First-principles data

Crystal; Symmetry; Case; Theory; Density of states within about 0.2 eV of the Fermi level [states/eV per atom]
LaPt3Al2; Cmcm; (110) surface, 19.0 Å film; HSE06; 0.390
(001) SrCaInN surface; Cmcm; film 7.4 angstroms in thickness; LDA; 0.480